| crystal | case | functional | remark | result |
|---|---|---|---|---|
| amorphous InGaZnO4 with a low mass density of 5.24 g cm⁻³ | O atom (bonded to 1 Ga and 2 Zn; 2.99 Å from the defect) at an O vacancy holding one H (charge +1; as H on metal; the missing O was bonded to 1 In, 1 Ga and 1 Zn; nearest metals Ga at 1.5 Å, Zn at 2.4 Å, In at 3.3 Å, Zn at 3.4 Å and Zn at 3.4 Å) | r²SCAN | such values missed their lab check; a learned potential made the glass | ¹⁷O quadrupolar coupling constant C_Q 4.77 MHz; asymmetry parameter of the nuclear quadrupole interaction 0.37 |
| amorphous In-Ga-Zn oxide (In:Ga:Zn = 2:2:1) | O atom (bonded to 1 In, 2 Ga and 1 Zn at 1.87 to 2.17 Å), defect-free, quenched sample 5 | HSE06 on r2SCAN geometries | such values missed their lab check; a learned potential made the glass | ¹⁷O quadrupolar coupling constant C_Q 2.68 MHz |
| a-In–Ga–Zn–O with cation ratio In:Ga:Zn = 1:3:2 | O atom (bonded to 2 Ga and 1 Zn; 3.37 Å from the defect) at an O vacancy holding one H (charge -1; as H on metal; the missing O was bonded to 1 In, 1 Ga and 2 Zn; nearest metals Ga at 1.5 Å, Zn at 1.9 Å, Zn at 2.6 Å, In at 2.7 Å and Ga at 3.6 Å) | r²SCAN | such values missed their lab check; a learned potential made the glass; it may ionize in a larger cell; metals trap two of the electrons, and in HSE06 such forms are almost never as stable as charge +1 | ¹⁷O quadrupolar coupling constant C_Q 5.70 MHz; asymmetry parameter of the nuclear quadrupole interaction 0.72 |
| a-In–Ga–Zn–O with cation ratio In:Ga:Zn = 10:1:1 | O atom (bonded to 4 In at 2.07 to 2.33 Å), non-defective cell, melt-quench realization 1 | r2SCAN with semicore states | such values missed their lab check; a learned potential made the glass | ¹⁷O quadrupolar coupling constant C_Q -2.46 MHz |